| compound | space group | system | method | remark | result |
|---|---|---|---|---|---|
| ordered SiAs0.5P0.5 | - | Ge at the As position (site 2 of 3) in a sheet, 16.7% Ge doping | DFT (PBE) | doubtful: the k-mesh, or the interpolation on it, may be too coarse | mean distance between the dopant and its 3 nearest neighbours 2.507 Å |
| graphite (carbon) | P63/mmc | O at a substitutional site (site 1 of 2), 1-in-48 doping, with +3% equibiaxial strain parallel to (0001) | rVV10 | doubtful: the cell's symmetry or starting geometry may have kept it from a lower structure | mean distance between the dopant and its 3 nearest neighbours 1.560 Å; per-atom volume change ΔV/V_0 -0.199 % |
| ordered W0.5Mo0.5Se0.5Te1.5 | P3m1 | Sb at the Te position (site 3 of 3), sublattice concentration 1/12 | rev-vdW-DF2 | doubtful | mean distance between the dopant and its 3 nearest neighbours 2.778 Å |
| WSeTe | P63mc | I at the Te position, sublattice concentration 1/8 | PBE+D3(BJ) | doubtful | mean distance between the dopant and its 3 nearest neighbours 2.765 Å |